- TiC in #225, migration of the P interstitial, at rest P takes a site of C and pushes that atom out, at the highest saddle for diffusion in three dimensions, P next to 2 C and 1 Ti, host Ti displaced off the lattice sites: r2SCAN (remark: rough, from a coarse k-mesh) relaxation volume 18.4 Å³